Formula, Space group, Theory, ρ [g/cm³], E_coh [eV per atom], Total density of states (TDOS) at EF [per eV per atom]
BaHg, No. 221, DFT (r2SCAN), 7.77, 1.84, 0.69